| Crystal | System | Method | Remark | Log10 of an upper bound on the high-pressure rate constant in s⁻¹ (200 °C) | Log10 of an upper bound on the high-pressure rate constant in s⁻¹ (300 °C) | Log10 of an upper bound on the high-pressure rate constant in s⁻¹ (400 °C) |
|---|---|---|---|---|---|---|
| gas-phase reaction GaCl3(NCMe) → GaCl3 + MeCN | NCMe: acetonitrile | a collision-limit estimate on PBE0-D3(BJ) | not checked against measurements | 7.8 | 9.5 | 10.6 |